{"compound": "NbWS3Se", "space_group": "No. 156", "system": "point defect Zr_Nb, 1 in every 4 substituted", "method": "PET-OMat-S (machine-learned potential)", "remark": "doubtful: it includes the strain energy of another functional's geometry", "substitution energy [eV]": -0.57}
{"compound": "HfZrMo2C4(010) surface", "space_group": "No. 12", "system": "film 6.3 angstroms in thickness", "method": "DFT (PBE)", "vacuum work function [eV]": 3.75}
{"compound": "Ge7Si5", "space_group": "No. 156", "system": "point defect P_Si (site 5 of 5), 5% P doping", "method": "r2SCAN meta-GGA", "lattice parameter a [Å]": 3.924, "unit cell dimension c [Å]": 19.38, "average distance from the dopant site to its 4 nearest neighbors [Å]": 2.424, "relative variation of the volume per atom [%]": -0.001}
{"compound": "Sn2S3Se", "space_group": "No. 26", "system": "point defect P_Se, 1 in every 4 substituted", "method": "PBE+D3(BJ)", "total spin magnetic moment of the cell [Bohr magnetons]": 0.929, "largest atomic spin magnetic moment [Bohr magnetons]": 0.185}
{"compound": "Si3GeC2O4", "space_group": "No. 5", "method": "r²SCAN+D3(BJ)", "enthalpy of formation [eV atom⁻¹]": -1.52}
{"compound": "InAl2P2As", "space_group": "No. 156", "system": "point defect Cd_In, 25% Cd doping", "method": "r2SCAN meta-GGA", "remark": "doubtful: the moment doesn't fit the electron count, so bands are partly filled on this k-mesh", "total spin magnetic moment of the cell [Bohr magnetons]": 0.553, "largest atomic spin magnetic moment [Bohr magnetons]": 0.084}
{"compound": "c-BP(110) surface", "system": "film 9.6 angstroms in thickness", "method": "HSE06 hybrid DFT", "VBM depth below vacuum [eV]": 6.07}
{"compound": "Ba2MoWO8", "space_group": "No. 82", "method": "WC", "remark": "doubtful: it includes the strain energy of another functional's geometry", "E_mix (ref. BaWO4 and BaMoO4, both I41/a) [meV per atom]": 0.164}